lone N ad-atom on Ag(111) by r2SCAN+rVV10 → d_min(adatom–Ag) at the saddle point of the lowest-energy hopping path 2.04 Å, adatom height at the transition state of the easiest hop, relative to the clean surface's outermost atom 1.08 Å, q_Bader at the saddle point of the easiest hop -0.83 e, abs(m_s) of the adatom from Hirshfeld partitioning, saddle point of the lowest-barrier hop 0.55 μ_B